r2SCAN+SOC predicts that ordered Ba0.5Sr0.5ZnSn (P-3m1) (remark: doubtful: it includes the strain energy of another functional's geometry) has a heat of formation of -0.6 eV atom⁻¹.